Simulation summary

| compound | space group | functional | result | measured |
|---|---|---|---|---|
| Y2PbSi2Se8 | Cc, no. 9 | r2SCAN+rVV10 | static dielectric constant κ 17.3 | - |
| GaYO3 | R-3, no. 148 | Boltzmann equation in the hybrid HSE06 | coherence (tunnelling) conductivity normalised to total κL at room temperature (HSE06 + BTE) 9.91 %; κph anisotropy ratio (max/min, 300 K, HSE06-BTE) 1.04; phonon thermal conductivity κph at room temperature in the direction of poorest heat conduction, calculated with HSE06 5.77 W/m-K; mean relative phonon linewidth at room temperature (BTE, HSE06) 3.53 %; direction-averaged lattice thermal conductivity κ_lat at room temperature from the HSE06 phonon BTE 5.86 W/m-K | - |
| orthorhombic YF3 | Pnma | HSE06, on the structure from r2SCAN, of the electrons alone, at long wavelengths | birefringence Δn calculated with HSE06 0.036; HSE06 refractive index 1.573 | refractive index 1.46 (at 2500 nm) |
| ullmannite-type IrSbSe | - | HSE06 hybrid DFT | HSE06 minimum same-k energy spacing from the lowest conduction band to the next near the conduction band minimum (up to 5 eV) 0.03 eV; limited conduction-band DOS effective mass from HSE06 2.558 m0 | - |